RPBE predicts that the Ga_Ge–O_i complex in germanium (Ge) (at the measured lattice, charge -1, C1 but nearly Cs symmetry, local vibrational mode: the highest of 2, an asymmetric Ge-O-Ge stretch) has a vibrational wavenumber in the harmonic approximation using a cell with 64 sites and a single k point of 752 1/cm.

r²SCAN gives N on O's site next to a vacancy of O in MgO (space group Fm-3m) (in the lowest form on its migration path) (remark: a rival form or path lies close; not checked against measurements) a lowest diagonal component of the elastic dipole tensor in its principal axes, for charge state -1 and a Fermi level at the valence band edge (positive if it swells the crystal) of 6.6 eV, an intermediate principal value of the force dipole tensor (elastic dipole, positive for dilation of the crystal) in the -1 charge state, EF at the valence band top of 7.4 eV and a maximum eigenvalue of the elastic dipole tensor Pij for q = -1 and EF = E_VBM (positive = expansive) of 7.5 eV.

DD-PBE0 on HSE06 geometries predicts that the Al_Hf–W_Hf complex in monoclinic hafnium(IV) oxide (charge -2, spin 3/2, about C1 symmetry, nucleus: Hf with 7 O at 1.99 to 2.29 Å, 3.83 Å from the atom with the most spin) has a N↑ − N↓ in the atom's Voronoi cell of 0.028 electrons.

optB88-vdW//rev-vdW-DF2 gives H transfer to the surface (CH2C* → CHC* + H*) on the Al-terminated Al3Ti(110) slab with a preadsorbed C layer of 10.7 atoms nm⁻² (1.4 nm² of surface per periodic cell) (remark: the same calculation in rev-vdW-DF2 missed its lab check on clean surfaces' barriers; the surface itself rearranges; the layer rearranges into a lower form than its reference; the layer has a lower arrangement that the search missed; counts from the reactant's rearranged layer; may include a further rebuilding of the surface) an activation energy (Ea) relative to the adsorbed reactant state of 0.63 eV.

HSE06 predicts that V_O near the m-HfO2(001)/a-SiO2 interface (2.0 Å into the a-SiO2 from interface 1) (remark: one site in one model; a metastable level; a nearby site is lower; a lower state of another sort isn't counted; this method missed its lab check) has a +1/0 transition energy with respect to the valence-band top of monoclinic HfO2 of 4.03 eV.

LAK on r2SCAN geometries predicts that an O atom (bonded to 2 In, 1 Ga and 1 Zn; 2.60 Å from the defect) at an O vacancy holding one H (charge +1; as H on metal; the missing O was bonded to 1 In and 2 Ga; nearest metals Ga at 1.7 Å, Ga at 2.2 Å, In at 2.3 Å, In at 3.0 Å and Zn at 3.4 Å) in amorphous In-Ga-Zn-O (In:Ga:Zn = 2:1:1) (remark: such values missed their lab check; a learned potential made the glass; the sign means little, as η is near 1) has a ¹⁷O C_Q of -3.00 MHz.

r2SCAN on HSE06 geometries gives the C_O–Mg_Ga complex in monoclinic gallium sesquioxide (charge 0, spin 1/2, on the O site with 3 Ga at a mean 1.91 Å and the Ga site with 6 O at a mean 2.00 Å, about C1 symmetry, nucleus: Ga with 5 O at 1.97 to 2.08 Å and 1 C at 2.02 Å, 2.02 Å from the atom with the most spin) a nuclear quadrupole coupling constant (NQCC) of gallium-69 of -30.5 MHz and a N↑ − N↓ in the atom's Voronoi cell of 0.006 electrons.

LAK with a full core hole on r2SCAN geometries gives an O atom (of a hydroxyl; neighbours Zn at 2.11 Å (which has 4 O), In at 2.28 Å (6 O), In at 2.37 Å (6 O); H at 0.975 Å; 0.97 Å from the defect) at interstitial H (charge +1; as a hydroxyl; nearest metals Zn at 2.5 Å, Zn at 2.5 Å, In at 2.8 Å, In at 2.8 Å and Ga at 2.9 Å) in low-density amorphous structure of InGaZnO4 at 5.24 grams per cubic centimetre (broadening width 1 eV, energies corrected to reproduce the experimental peak in ZnO) (remark: such values missed their lab check; a learned potential made the glass; includes a lasting rearrangement of the glass) an oxygen K-edge XAS onset (0.25 Mb cross-section threshold) of 533.42 eV, an O K-edge XAS centroid (528–548 eV) of 538.89 eV, an oxygen K-edge absorption peak energy (1st of 2 peaks) of 536.6 eV and a hν at the 2nd of 2 O K-edge absorption maxima of 539.1 eV.

RPBE//r2SCAN+rVV10 predicts that the reaction 1/2 Br2(g) → Br(surface) on initially bare Al(100), after adsorbing 0.8 Br per nm² (1.27 nm² cell) (remark: r2SCAN+rVV10 missed its lab check) has a ΔEr averaged over coverage from 0 to this value of -1.41 eV.

HSE06 predicts that a Cl_O center in monoclinic zirconium(IV) oxide (O site, CN = 3 (Zr), d_avg = 2.09 Å, M = 0 μB (q = +3), 1 μB (q = +2), metastable at q = +2) (remark: it has rearranged away from the named sites; the same atoms are lower as another defect; one charge is never the lowest (negative U); such energies were too low in their lab check) has a vertical emission energy for radiative electron capture at charge state +3 of 0.98 eV.

a mean-field microkinetic model on RPBE//rev-vdW-DF2 (worse than guessing on published processes) gives thermal ALD cycle Co(CH2CHCH2)(CO)3/purge/O2/purge/NH3/purge for Co growth on Co(0001) (doses: 10 Pa for 2 s then 100 Pa for 10 s then 100 Pa for 10 s, with 5 s purges) (remark: this model missed its lab check; the model has no sink for the precursor's carbon, so any that stays limits growth; saturation is unsure, as dense layers rebuild the surface) an ALD window start temperature (temperature scan 50 to 400 °C) of 175 °C.

HSE06 gives Pd2In (space group Pnma) (remark: not checked against measurements) a resistivity–mean free path product for transport along a, constant-λ approximation of 22.0 ×10⁻¹⁶ Ω m², a product of bulk resistivity and electron mean free path for current along b, with constant mean free path of 11.3 ×10⁻¹⁶ Ω m², a product of bulk resistivity and electron mean free path for current along c, with constant mean free path of 10.3 ×10⁻¹⁶ Ω m² and a direction-averaged ρ₀λ product (constant mean free path approximation) of 13.0 ×10⁻¹⁶ Ω m².

HSE06 gives interstitial O in the SiO2/Si(001) interface region (0.4 Å deep on the Si side of interface 1, 2 Si bonds for q = +2, 2 Si bonds for q = -2, EF = E_VBM(Si), μ from O2 molecules) (remark: one site in one model; includes a wider rearrangement of the stack; its rebonding leaves an atom further out short of a bond; not checked against measurements) an E_f (q = -1) of -0.41 eV and an E_f (q = -2) of 0.88 eV.

HSE06 ΔSCF on r2SCAN geometries predicts that a metal with a share of the trapped electrons at an O vacancy holding one H (charge -1; with two electrons trapped on metals) in amorphous In-Ga-Zn-O (In:Ga:Zn = 2:1:3) (remark: not checked against measurements; a learned potential made the glass; without the cell's charged background, about 0.2 eV higher per unit of positive charge; most sites may ionize in a larger cell; some sites include a lasting rearrangement of the glass; most sites are probably less stable than at charge +1) has an avg. ΔBE(Ga 2p) (6 Ga sites, vs. mean Ga BE of the defect-free film) of -0.66 eV, a lowest Ga 2p chemical shift from the mean gallium binding energy in the defect-free film (6 sites where the atom is gallium) of -1.02 eV and a maximum ΔEB(Ga 2p) over 6 Ga-occupied sites, referenced to the mean for Ga in the defect-free film of -0.24 eV.

rev-vdW-DF2 on r2SCAN+rVV10 geometries gives one Ar atom in amorphous CaMgSi2O6 (at one cell's bottleneck, in a ring of 1 Ca, 2 Mg, 3 Si and 6 O atoms, centred 1.12 Å from the nearest atom of the undisturbed glass, closest contact Ar to O 2.60 Å) (remark: not checked against measurements; a learned potential made the glass; bonds of the glass change) an activation energy of permeability (peak of the lowest-barrier path across the glass, gas-phase reference) of 2.18 eV and a diffusion activation energy ED (maximum along the most favourable pathway through the glass, measured from the most stable site) of 1.40 eV.

r2SCAN+rVV10 predicts that the band of the up-and-down vibration of H bonded to three Mo (mixed with the in-plane vibration of H bonded to three Mo; one mode per cell) at the reacting site after the step NH3 → NH2* + H* (NH3 dissociates at a bond to H) on Mo(110) with O occupying threefold hollows at half-monolayer coverage, (2×1) (cell covering 1.1 square nanometres) (remark: the product may have lower forms) has a fraction of the band's vibrational character from the assigned motion of 58 %.

r²SCAN gives chlorine trapped by the nitrogen vacancy in dititanium nitride (Ti2N) (space group P4_2/mnm, #136) (nearest neighbors of Cl: 6 Ti) a partial charge on chlorine from Bader analysis of -1.55 e and a volume of the Cl atom's Bader basin of 17.1 Å3.

ωB97X-D3(BJ) predicts that the transition state of the gas-phase oxidative addition Ir(C2H4)Cp + CH4 → IrH(C2H4)(CH3)Cp (singlet path, step 2 of 2) has a r(C–H) of the scissile bond of 1.34 Å, a C-H Mayer bond order (bond broken by the reaction) of 0.53, a d(Ir–C) for the bond formed by the reaction of 2.26 Å, a MBO of the Ir–C bond that forms in the reaction of 0.47, a d(Ir–H) for the bond formed by the reaction of 1.64 Å and a MBO of the Ir–H bond that forms in the reaction of 0.48.

ωB97M-V/C-PCM//B3LYP-D4 with no outer waters gives the aqueous-phase reaction [Zr(OH)2(H2O)6]²⁺ + C2H4O2 → [Zr(C2H3O2)(OH)(H2O)5]²⁺ + 2 H2O (ligand, in any protonation state: acetate) (remark: not checked against measurements, and ωB97M-V/SMD's mean absolute error on binding constants is 9.3 log units) a log10(Keq) at T = 25 °C of 4.7.

RPBE//rev-vdW-DF2 predicts that the reaction Si2H6* → 2 SiH3* on Si-terminated PtSi(011) (axes b < a < c) precovered with 15.8 Si per nm² (1.58 nm² of surface per periodic cell) (remark: not checked against measurements; the surface itself rearranges; the layer rearranges into a lower form than its reference; the search may have missed a lower arrangement of the layer) has a ΔE of reaction with adsorbates at infinite separation of -1.31 eV.

PBEsol on rescaled r2SCAN geometries predicts that the Ge-O pair (Ge on Si's site and O off-centre on a vacant Ni site) in NiSi (space group Pnma) (MnP type structure, 96-site supercell, 4.58 Å apart, on lattice sites 4.04 Å apart, sharing no host neighbours, O beside 3 Si) (remark: not checked against measurements; may include binding to the vacancy beside O) has an E_bind (> 0 attractive, < 0 repulsive) of 0.006 eV.

HSE06 predicts that a Ce_Zr center in ordered Hf0.5Zr0.5O2 (space group P-1, #2) (chemically ordered alloy) has a shortest Ce–O separation, defect charge 0 of 2.12 Å, a Ce off-site displacement, q = 0 of 0.05 Å, a shortest Ce–O separation, defect charge -1 of 2.23 Å and a Ce off-site displacement, q = -1 of 0.09 Å.

optB88-vdW on rev-vdW-DF2 geometries predicts that an ordered monolayer of the thiol C6HF5S (R-SH → RS* + H*, R = pentafluorophenyl, H* on a surface anion) on uncovered (110) surface of SnO2 with the rutile structure (remark: this kind of calculation missed its lab check; sensitive to the slab's thickness) has an optimal packing density among 1.86, 2.33 and 3.11 (lowest energy per molecule) of 1.86 molecules/nm².

r2SCAN with HSE06 band edges predicts that a P_Ti center in rhombohedral barium metatitanate (remark: a further charge may be stable; this method missed its lab check) has an only thermodynamically stable charge state of 1 e.